{"compound": "hexagonal ClHfK2Te2", "space_group": "P6_3/mmc", "method": "r2SCAN+rVV10", "formation energy per atom [eV per atom]": -1.45}
{"compound": "monoclinic SSe2", "space_group": "C2", "method": "r²SCAN", "V/N [Å³ per atom]": 28.6}
{"compound": "cubic MgRu2Ta", "space_group": "Fm-3m", "method": "r2SCAN+rVV10", "calculated Eg [eV]": 0.00}
{"compound": "(110) tetragonal BNb2 surface", "space_group": "P4_2/mnm", "method": "r²SCAN", "E_vac − EF [eV]": 3.30}
{"compound": "(10-14) rhombohedral Hf7N16Y8Zn surface", "space_group": "R-3m", "method": "r²SCAN", "surface energy [J/m^2]": 1.35}
{"compound": "tetragonal beryllium arsenide", "space_group": "P4_2/nmc", "system": "temperature: 900, bands: hse06, carriers: holes, doping: 19", "method": "strained cells' stresses (r2SCAN)", "longitudinal elastic stiffness given to AMSET [GPa]": 169}
{"compound": "cubic CuGaLiMg", "space_group": "F-43m", "method": "r²SCAN", "V/N [Å³ per atom]": 14.3}
{"compound": "triclinic nickel tungsten oxide", "space_group": "P-1", "method": "r2SCAN+U, with HSE06's ε∞", "max. Gamma-point phonon frequency (incl. LO/TO splitting) [1/cm]": 1029, "birefringence Δn at zero frequency": 2.14}
{"compound": "tetragonal InRh3S6", "space_group": "I4_1/amd", "method": "r2SCAN+rVV10", "formation energy per atom [eV per atom]": -0.63}
{"compound": "cubic Ba8O24TiZr7", "space_group": "Pm-3m", "method": "r²SCAN", "formation energy per atom [eV per atom]": -3.57}
{"compound": "(120) tetragonal Be4MgSe5 surface", "space_group": "I-4", "method": "r2SCAN+rVV10", "surface energy [J/m^2]": 0.64}
{"compound": "monoclinic LaMg5S11Sb9Se9", "space_group": "Cm", "method": "HSE06", "calculated smallest direct band-gap energy Eg,dir [eV]": 2.16, "calculated E_gap with SO coupling [eV]": 1.89}